Formula & Symmetry & Method & Result \\
\hline
Mg₂NiSn₂ & C2/m, No. 12 & r²SCAN & ΔE_f -0.16 eV per atom \\
LiAg₅Br₂Cl₄ & Amm2, No. 38 & r2SCAN+rVV10 & cell volume per atom 23.3 Å^3/atom \\
SrPrCuSe3 & Pnma & r2SCAN+rVV10 & average QTAIM charge of Sr 1.53 e; average QTAIM charge of Pr 1.86 e; average QTAIM charge of Cu 0.28 e; average QTAIM charge of Se -1.22 e \\
Sc₃Rh₂PtGa₃ & P-62m, No. 189 & r²SCAN & electron occupation of the 4s subshell per gallium atom 1.2; Ga 4s-band center vs. E_F (occupied states) -6.78 eV; electron occupation of the 4p subshell per gallium atom 2.3; Ga 4p-band center vs. E_F (occupied states) -3.06 eV \\